## rhombohedral CHfSiV (space group R3m), under an applied pressure of 5 GPa
DFT (PBEsol) results
mean Fermi velocity: 2.887 10⁵ m/s
spin polarisation near the Fermi level: 0.85 %
largest spin moment on one atom: 0.304 μB

## orthorhombic CoCu2Ti (space group Pmmm)
DFT (PBE) results
mean Fermi velocity: 3.206 10⁵ m/s
spin polarisation near the Fermi level: -18.34 %
largest spin moment on one atom: 0.624 μB
Drude plasma energy (mean over directions): 4.089 eV
resistivity times mean free path, ρλ (mean over directions): 12.65 10⁻¹⁶ Ω m²

## CeS (space group Fm-3m)
DFT (PBE) results
mean Fermi velocity: 1.227 10⁵ m/s
shear modulus (Hill average): 52.00 GPa
Young's modulus (Hill average): 129.9 GPa
elastic constant C11: 231.9 GPa
elastic constant C12: 13.73 GPa
elastic constant C44: 30.06 GPa

## orthorhombic AsInPSb (space group Pmm2), +1.5% equibiaxial strain in (010)
revTPSS results
remark: doubtful
mean Fermi velocity: 6.306 10⁵ m/s

## trigonal As2BaGe (space group P3m1)
r2SCAN+D3(BJ) results
mean Fermi velocity: 2.350 10⁵ m/s

## PbSiPAs (space group R3m), at 2 GPa
rev-vdW-DF2 results
mean Fermi velocity: 10.23 10⁵ m/s

## L12 Ni3Si
r2SCAN meta-GGA results
mean Fermi velocity: 1.703 10⁵ m/s

## trigonal MoN2Ti (space group P-3m1), under an applied pressure of 15 GPa
revPBE results
remark: doubtful
mean Fermi velocity: 3.610 10⁵ m/s